Calculated properties

Calculations on Ir(CH₃NC(CH₃)NCH₂)(CO)₂(ads) → Ir(CO)₂(ads) + CH₃NC(CH₃)NCH₂(ads) on Ir(111) with rev-vdW-DF2 yield a Ir-C distance in the transition state (breaking bond) of 2.21 Å, a magnitude of the transition state's imaginary frequency (rigid slab) of 46 cm-1, a net Bader charge on the adsorbate in the transition state of -0.26 e and a zero-point correction to the forward barrier of 0.01 eV.